Computed values

Within rev-vdW-DF2 on r²SCAN+rVV10 geometries, 1T-ZrS2 monolayer, free-standing, with one top-side S point vacancy and one Sc atom (remark: not checked against measurements; may not be converged; a trap on the path costs more to leave) is found to have a through-sheet diffusion barrier from above, starting at the landing site of 1.17 eV and a through-sheet diffusion barrier from below, starting at the landing site of 1.44 eV.

As on O's site in beta-Ga2O3 [C2/m] (in its lowest form at each charge) was studied in r2SCAN (remark: not checked against measurements), where its lowest of the three principal elastic dipole components, charge +1, Fermi level pinned to the VBM (positive = lattice dilation) equals 9.7 eV, its intermediate principal value of the elastic dipole tensor (positive = expansive) for charge state +1, Fermi level at the VBM equals 22.2 eV and its maximum principal elastic dipole, charge +1, EF − E_VBM = 0 (positive for expansion) equals 25.4 eV.

A Ga atom (bonded to 4 O; to 5 O without the defect; 2.26 Å from the defect) at an O vacancy (charge +2; the missing O was bonded to 1 In and 2 Ga; nearest metals In at 2.2 Å, Ga at 2.2 Å, Ga at 2.3 Å, In at 3.4 Å and Zn at 3.4 Å) in amorphous In-Ga-Zn oxide (In:Ga:Zn = 2:3:1) was studied in LAK on r²SCAN geometries (remark: such values missed their lab check; a learned potential made the glass), where its ⁷¹Ga quadrupole coupling C_Q (eQV_zz/h) equals 17.6 MHz.

the reaction Ru(PF3)3* → Ru(PF3)2* + PF3* on Al-terminated RuAl(100) was studied in RPBE//rev-vdW-DF2 (remark: this method puts whole depositions too far uphill; an adsorbate has partly split), where its reaction energy with each species adsorbed separately equals -0.26 eV.

Within r²SCAN+rVV10, Si substituting for Al at the coincidence interface of Al-terminated θ-CuAl2(001) with two sheets of graphene (substituting on the most open Al site, one solute atom per 1.08 nm², matched at 3:20 surface cells, rotated by 15°, graphene strained by 3.5% and -0.4%) (remark: not checked against measurements; an idealized interface, with no sites tried inside the graphene) is found to have a segregation energy E_seg (zero: solute substituting in bulk CuAl2, negative: bound) of -0.26 eV.

One Cl2 molecule in SiO2 in the amorphous state (at one cell's lowest site, centred 3 Å from the nearest atom of the undisturbed glass, closest contact Cl to O 2.80 Å, at rest) was studied in r²SCAN+rVV10 (remark: a learned potential made the glass), where its highest harmonic vibrational wavenumber of the guest in the rigid glass equals 550 cm⁻¹, its 2nd highest harmonic frequency from the guest-only partial Hessian equals 140 cm⁻¹, its guest harm. vib. freq. (3rd highest, glass fixed) equals 120 cm⁻¹, its 4th highest guest harmonic frequency in the frozen-host approximation equals 80 cm⁻¹, its 5th highest guest harmonic frequency in the frozen-host approximation equals 70 cm⁻¹ and its 6th highest guest harmonic frequency in the frozen-host approximation equals 60 cm⁻¹.

Within ωB97M-V//ωB97X-D3(BJ), the gas-phase dissociation Ta(NMe2)3⁺ → Ta(NMe2)2⁺ + NMe2 (remark: not checked against measurements; a ground state's spin is unsure; spin-contaminated) is found to have a reaction energy for dissociation at 0 K of 4.46 eV.

the gas-phase dissociative electron attachment e⁻ + BiH2 → BiH⁻ + H was studied in PBE0-D3(BJ)//ωB97X-D3(BJ) (remark: not checked against measurements), where its thermochemical threshold at 0 K equals 0.86 eV.

Within PBE0-D3(BJ) on r²SCAN+rVV10 geometries, the reaction Si-CH3 + CH3OH → Si-OCH3 + CH4 of one molecule with one Si-CH3 bond in hydrogenated amorphous silicon carbonitride (SiCN:H) with 39% H (modelled as Si36N22C28H54) (at one 1.86 Å bond picked as typical, with the attacked Si bonded to 3 N and 1 C, and the leaving C to 3 H and 1 Si at angles of 109°, 112° and 113° to the bond) (remark: not checked against measurements; the glass is a bond-switching model) is found to have a pre-reactive complex energy relative to the separated reactants (free molecule and empty glass) of -0.58 eV.

the isolated neutral Li–Mn diatomic system (lowest electronic state found, spin-unrestricted) was studied in scalar-relativistic LDA (remark: unlike r2SCAN's), where its number of excess majority-spin electrons at a distance of 1.3 Å equals 2.

Within r2SCAN, off-center F on Si's site in TiSi2 [Cmcm] (the 4c Si site whose nearest neighbor is Si at 2.51 Å) (remark: not checked against measurements) is found to have a ΔEf relative to the most stable F site (Ti-rich limit set by E_f = 0 for a native defect) of 0.28 eV, a ΔEf relative to the most stable F site (Si-rich limit set by E_f = 0 for a native defect) of 1.00 eV and an E_f − E_f,min for F sites at mid-range chemical potentials of 0.28 eV.

Zn/Ti co-doped rocksalt GaN with 4.17% Zn and 4.17% Ti on the cation sites (stress-free, one quasi-random Ga44Zn2Ti2N48 cell) was studied in r2SCAN (remark: the same calculation in HSE06 missed its lab check), where its calculated band-gap energy (counting any defect levels) equals 1.12 eV.